formula & symmetry & case & theory & remark & result \\
\hline
B2 AlPd & - & +1.6% biaxial strain in (001), no Poisson relaxation & MS-PBEl & - & density of states within about 0.2 eV of the Fermi level 0.317 states/eV per atom; mean Fermi velocity 10.56 10⁵ m/s; energy relative to the unstrained cell 7.436 meV/atom; mean in-plane stress, positive in tension 5.151 GPa \\
HgEu₂SeTe₂ & #139 & - & DFT (PBEsol) & - & density of states within about 0.2 eV of the Fermi level 2.382 states/eV per atom; spin polarisation near the Fermi level 93.46 %; largest spin moment on one atom 6.663 μB \\
PbAuTeF & #129 & - & DFT (PBEsol) & - & energy of formation -0.9 eV/atom \\
HgGa2O2Se2 & P1 & - & DFT (r2SCAN) & - & density 6.262 g/cm³; mean distance to the nearest neighbour 2.074 Å; lattice constant a 5.083 Å; lattice constant b 5.669 Å; lattice constant c 5.869 Å; mean distance from the O site to its 3 nearest neighbours 2.035 Å \\
ordered Nb₀.₅Ta₀.₅C & #156 & - & vdW-DF-cx & doubtful: it includes the strain energy of another functional's geometry & energy of formation -0.1 eV/atom \\
Ti6RuBi & Pm-3 & at 6 GPa & DFT (PBEsol) & - & volume 16 Å³/atom \\
C14H12F12I2N2 & P-1 & at 6 GPa & rVV10 & doubtful & mean electron mass 4.56 m_e \\
MoTi₅ & #191 & - & MACE-MPA-0 (machine-learned potential) & - & energy of formation 0.1 eV/atom \\
Sb4As2SeS2 & P1 & P1 order & MS-B86bl & doubtful: it includes the strain energy of another functional's geometry & energy of formation 0.0 eV/atom \\
ReSnS₄ & #12 & external pressure of 6 GPa & optB86b-vdW & - & calculated band gap 0.0 eV \\
AgC₂Se₂O₆F₆ & #2 & - & SCAN+rVV10 & - & calculated band gap 0.0 eV \\
Al₃Rh₄Sc & #47 & at the lattice parameters of ScRh₄Ga₃ & SCAN & - & calculated band gap 0.0 eV \\
CdK₂ & #191 & - & MACE-MPA-0 (machine-learned potential) & - & volume 47 Å³/atom \\
AuAg₂Sb₄ & #12 & - & DFT (PBEsol) & - & lowest optical phonon at the zone centre (negative if imaginary) 35.62 cm⁻¹ \\
CaBaGeS₄ & #11 & uniaxial strain ∥ [100]: -1% & DFT (r2SCAN) & - & volume 26 Å³/atom \\
ordered PbGe₀.₇₅Sn₀.₂₅ & #35 & (100)-plane biaxial strain: +1% & AM05 & - & calculated band gap 0.0 eV \\